Calculated properties

When the first transition state in the aqueous cleavage of the Sn-O bond of Sn(OH)3-OGa(OH)2(H2O) (a cluster model of an oxide of In, Ga, Zn or Sn, such as IGZO or ITO) by H2O2 (keeping its O-O bond) (3 further explicit waters, etchant at 1 mol/L, a path on which the metal first binds the new group; at this point: Sn-O forms) is calculated with B3LYP-D4/C-PCM, the bond angle between the attacking and departing groups is 74 degrees.